Computed values

amorphous HfO2 with 6.7 OH/nm², reaction O-H* + Hf(NO3)4 → O-Hf(NO3)3* + HNO3 at a full inhibitor layer of (dimethylamino)trimethylsilane (bound by SiMe3(NMe2) + H* → SiC3H9* + C2H7N; 2.5 per nm²), 1.19 nm² cell, gas at 10 Pa; transition-state theory on HSE06-D3(BJ)//r²SCAN+rVV10 (remark: not checked against measurements; from a constrained structure, not a true saddle; one patch of a glass that a learned potential made; with estimated vibrations); base-10 logarithm of the per-site net rate in s⁻¹ at 150 °C, assuming no competing reactions: -11.0; base-10 logarithm of the per-site net rate in s⁻¹ at 250 °C, assuming no competing reactions: -9.6; base-10 logarithm of the per-site net rate in s⁻¹ at 350 °C, assuming no competing reactions: -8.7